DFT results

CoPb₄Y₂Zn₄ [Pmm2]; DFT-PBE; mean atomic volume 22.4 Å3/atom